the gas-phase dissociative ionization e⁻ + Mo(allyl)(CO) → Mo(allyl)⁺ + CO + 2 e⁻ was studied in ωB97M-V//ωB97X-D3(BJ) (remark: not checked against measurements; a ground state's spin is unsure), where its thermochemical threshold energy at 0 K equals 7.37 eV.
(N_O + H) near the a-SiO2/a-InGaZnO4 interface (model 2) (1.5 Å deep in a-InGaZnO4, measured from interface 1) was studied in TASK (remark: one site in one model; a metastable level in HSE06; the glass itself may hold the carrier; the passivant doesn't stay bonded at the defect; a nearby site is lower; a lower state of another sort isn't counted; includes a wider rearrangement of the stack; an unsure charge correction; its depth differs with its charge; the same calculation in HSE06 missed its lab check), where its transition level above valence band of amorphous InGaZnO4 (+4/+3) equals 0.69 eV.